DFT results

With RPBE//r2SCAN+rVV10, we obtain for the etch step (*Si)2(*SiH)SiH + Br2(g) → (*Si)2(*SiH)SiBr + HBr(g) (Br2 replacing H) on dimer-reconstructed Si(100)-(2×1) surface with each dimer atom capped by one H (1.18 nm² cell) (remark: not checked against measurements) an adsorption energy E<sub>ads</sub> prior to reaction, with negative values for exothermic adsorption of 0.08 eV.